Simulation summary

## 8H-zinc(II) sulfide, -4.5% (0001) biaxial strain, out-of-plane dimension fixed
HSE06@PBE results
calculated E_g (direct): 3.696 eV
lab value: unstrained ZnS (8H, P63mc): band gap = 3.83 eV

## Ge2HfZrO6 (R3m), at 6 GPa
PET-OMAD-S (machine-learned potential) results
atomic volume: 13 Å³ per atom

## Ge2Ni2Pt4Si (Amm2), (001) biaxial strain, ε = -2%
DFT (PBEsol) results
longest Si bond length in the first coordination shell: 2.570 angstrom
out-of-plane strain ε_⊥ for the (001) orientation: 2.300 %

## NbSe3TeW (P3m1)
rev-vdW-DF2 results
atomic volume: 22 Å³ per atom

## Co3IrRu2Ta2 (C2/m)
DFT (PBE) results
DOS within ~0.2 eV of E_F: 0.956 states/eV per atom

## CdPd (P-6m2)
CHGNet 0.3.0 (machine-learned potential) results
modulus of rigidity (Hill average): 15.21 GPa
Young's modulus E in the Hill approximation: 43.56 GPa
elastic stiffness coefficient c11: 111.8 GPa
elastic stiffness coefficient c12: 92.56 GPa
elastic stiffness coefficient c13: 97.64 GPa
elastic stiffness coefficient c33: 192.6 GPa

## AlC2Cr4Ga (P-6m2)
WC results
DOS within ~0.2 eV of E_F: 0.847 states/eV per atom

## Mn2IrCo (C2/m), at 7.5 GPa
DFT (PBEsol) results
remark: not the ground state
atomic volume: 11 Å³ per atom

## BiLiO6Sn2 (P4/mmm)
DFT (r2SCAN) results
formation energy: -1.5 eV per atom

## Cd3SeTe2 (C222)
MACE-MPA-0 (machine-learned potential) results
atomic volume: 30 Å³ per atom

## MoO6W (P2_1/m), at 12 GPa
DFT (PBEsol) results
remark: doubtful: the gap is so narrow that the bands may be crossed or inverted
calculated E_g (direct): 0.040 eV

## CdCu2O4Zn (P4/mmm)
DFT (PBE) results
DOS within ~0.2 eV of E_F: 0.515 states/eV per atom

## GeN2Sn (Ima2), -2.25% (001) biaxial strain, out-of-plane dimension fixed
DFT (r2SCAN) results
calculated electronic band gap: 0.7 eV

## TiO2-II (Pbcn)
DFT (PBE) results
directionally averaged hole effective mass (harmonic mean): 1.534 mₑ
lab value: TiO2 (anatase, I41/amd): hole mass = 0.8 m_e

## EuF2Hg2O2 (P4/mbm)
PBE+U results
magnetic moment: 0.0 Bohr magnetons per atom

## AgHgS3Sb (Cc)
PET-OMAD-S (machine-learned potential) results
lowest zone-centre optic mode frequency (negative when imaginary): 20.77 cm-1

## silver aluminum disulfide (P3m1)
DFT (PBEsol) results
formation energy: -0.7 eV per atom

## HfO8Ti3 (C2/m), ε_[010] = +1.5%, uniaxial
GFN1-xTB (tight binding) results
atomic volume: 10 Å³ per atom

## Ag2CO3 (C2/m), on the lattice of Na2CO3
HSE06@PBE results
calculated E_g (direct): 2.464 eV

## Ba2FeNiO6 (P4/mmm)
DFT (PBEsol) results
DOS within ~0.2 eV of E_F: 0.704 states/eV per atom
spin polarisation in the vicinity of the Fermi level: -65.28 %
maximum site-projected spin moment: 2.681 μ_B

## AlN6Sc4Y (C2/m)
SevenNet-l3i5 (machine-learned potential) results
formation energy: -1.7 eV per atom

## AuIn2Sn2 (C2/c)
DFT (PBE) results
DOS within ~0.2 eV of E_F: 0.476 states/eV per atom

## tritantalum pentanitride (Imm2), +3% (001) biaxial strain, out-of-plane dimension fixed
HSE06@PBE results
calculated electronic band gap: 2.5 eV

## Co6MgSi6 (P6/mmm)
DFT (r2SCAN) results
DOS within ~0.4 eV of E_F: 0.387 states/eV per atom